With DFT-r2SCAN, we obtain for AuTi₄PN₂ (P6̄m2, no. 187) a calculated E_gap with SO coupling of 0.00 eV.
Calculations on PuPtRa₂O₆ (Fm3̄m, no. 225) with DFT-HSE06 yield a calculated band-gap energy of 2.7 eV.
With DFT-r2SCAN, we obtain for Th6Mn23 (Fm-3m) a mean net atomic charge of Th from Bader analysis of 0.96 e and a mean net atomic charge of Mn from Bader analysis of -0.25 e.
Calculations on Ni₃MgY₂Ge₄ (P4̄m2, no. 115) with DFT-r2SCAN yield a ⟨V_Bader⟩(Y) of 15.5 Å3, a ⟨V_Bader⟩(Mg) of 5.7 Å3, a ⟨V_Bader⟩(Ni) of 15.8 Å3 and a ⟨V_Bader⟩(Ge) of 21.0 Å3.